Task: estimate the rev-vdW-DF2//r2SCAN+rVV10 result for the reaction Hf* + 4 F* + 2 CH3OH(g) → Hf vacancy + HfF2(OCH3)2(g) + 2 HF(g) at a top Hf atom (originally bonded to 5 F and 1 O) on F-covered amorphous HfO₂ (6.7 F atoms/nm²) (surface area of 1.19 nm² per cell) (remark: r2SCAN+rVV10 missed its lab check on which materials etch; one patch of a glass that a learned potential made; the surface is metastable, as it has a lower form).
Answer: overall reaction energy, normalised to the number of atoms removed 4.16 eV